Calculations on the reaction Al(NMe2)* + F* + Ga(NMe2)3(g) → Al(NMe2)2* + GaF(NMe2)2(g) at a top Al atom (originally bonded to 6 F) on sixfold-coordinated site on the α-AlF3 (01-12) surface (periodic surface cell, 1.92 nm² in area) with ωB97M-V//r2SCAN+rVV10 (remark: not checked against measurements; a state may be metastable) yield a ligand-uptake reaction energy of 0.49 eV.
Calculations on the reaction Ga(NMe2)* + F* + HNMe2(g) → Ga(NMe2)2* + HF(g) at a top Ga atom (originally bonded to 3 N and 3 F) on GaN(0001) with three F for every four top Ga atoms (periodic surface cell, 1.40 nm² in area) with RPBE//r2SCAN+rVV10 (remark: not checked against measurements; a state may be metastable; the polar slab has an unscreened field) yield a ligand-uptake reaction energy of 1.19 eV.
With rev-vdW-DF2//r2SCAN+rVV10, we obtain for the reaction Cr(acac)2* + F* + Hacac(g) → Cr(acac)3* + HF(g) at a top Cr atom (originally bonded to 5 F) on CrF3(01-12) at its fivefold site (1.27 nm² cell) (remark: not checked against measurements; a state may be metastable; crowded by its periodic images; its electronic state is in doubt) a ligand-uptake reaction energy of 1.64 eV.
Calculations on the reaction Mn(OCH3)* + Cl* + CH3OH(g) → Mn(OCH3)2* + HCl(g) at a top Mn atom (originally bonded to 5 Cl) on MnCl2(10-14) (1.58 nm² cell) with rev-vdW-DF2//r2SCAN+rVV10 (remark: not checked against measurements) yield a ligand-uptake reaction energy of 0.46 eV.